Crystal  Space group  Case  Method  Remark  Result
Fe3Co3PdNi9  Pm  Au substituting for Co (next to 1 Co, 2 Fe, 7 Ni and 2 Pd), 1 in 6  SevenNet-l3i5 (machine-learned potential)  -  substitution energy E_sub 0.35 eV
(100)-oriented Cs2MoOBr5 surface  I4mm, No. 107  t_film = 3.7 Å  r2SCAN meta-GGA  -  calculated Eg 1.61 eV
(010)-oriented ordered Cd0.5Zn0.5Se0.5Te0.5 surface  Cc, No. 9  t_film = 8.6 Å  PET-OMAD-S (machine-learned potential)  -  surface formation energy 0.31 J/m2
K2PbHfSe4  P2/m, No. 10  Nb-for-Hf substitution (Nb_Hf), 1/4 substitution  DD-RSH-CAM  -  calculated width of the largest electronic gap close to EF 1.538 eV; calculated highest occupied to lowest unoccupied eigenvalue gap 1.538 eV; total spin magnetic moment of the cell 1 μB; largest local magnetic moment (spin contribution) 0.877 μB
TlPdF3  Pm-3m, No. 221  neutral vacant Tl site (Va_Tl), supercell size: 40 atoms  PBEsol+DMFT  -  maximum dynamically screened moment of a d shell in the paramagnetic state 1.660 μB; instantaneous d-shell moment (maximum over sites) 1.777 μB
ordered BaHf0.75Ti0.25O3  Amm2, No. 38  neutral Hf-on-Ba antisite defect (Hf_Ba) (site 1 of 2), 40-atom host supercell, chemical potentials taken from the elemental phases  MACE-MPA-0 (machine-learned potential)  -  E_form 1.94 eV
Ga2AsSb  I-42d  Se substituting for As, 1 in 8  DFT (PBEsol)  doubtful  substitution energy E_sub 0.14 eV
(11-20)-oriented ordered Ti2CGe0.5Sn0.5 surface  P-6m2, No. 187  t_film = 6.2 Å  vdW-DF  -  workfunction 3.16 eV
Nb5Fe4Si4  I4/m  neutral Nb-on-Si antisite, 26-atom cell  HISS  -  density of states within about 0.4 eV of the Fermi energy 0.373 states/eV per atom
ordered Sn0.5Ge0.5S0.25Se1.75  P1, No. 1  In-for-Ge substitution (In_Ge) (next to 6 Se), 1/4 substitution  vdW-DF3-opt1  doubtful: it includes the strain energy of another functional's geometry  substitution energy E_sub -0.36 eV
(110)-oriented AgBi3O4Br2 surface  Amm2, No. 38  t_film = 7.8 Å  vdW-DF3-opt1  doubtful: it includes the strain energy of another functional's geometry  surface formation energy 0.69 J/m2
(110)-oriented Rh2ZnB surface  Cmcm, No. 63  t_film = 13.9 Å  HSE06 hybrid DFT  doubtful: it includes the strain energy of another functional's geometry  surface formation energy 2.04 J/m2
ordered Ge2.5Si2.5C  P1, No. 1  neutral interstitial Li atom (Li_i), supercell size: 48 atoms  r²SCAN+SOC  -  density of states within about 0.4 eV of the Fermi energy 0.103 states/eV per atom
Ni4Al  I4/m  (001) surface, 7.1 Å film  DFT (PBEsol)  -  density of states within about 0.2 eV of the Fermi energy 1.622 states/eV per atom
CoFePdNi  P2/m  -  r2SCAN meta-GGA  -  density of states within about 0.4 eV of the Fermi energy 0.653 states/eV per atom; spin polarization ratio near the Fermi energy -61.66 %; largest local magnetic moment (spin contribution) 3.188 μB
Ti5TaRu6  Immm, No. 71  neutral Ta-on-Ru antisite defect (Ta_Ru) (next to 2 Ta and 6 Ti), 24-atom host supercell, chemical potentials taken from the elemental phases  DFT-LDA  doubtful: it includes the strain energy of another functional's geometry  E_form 1.10 eV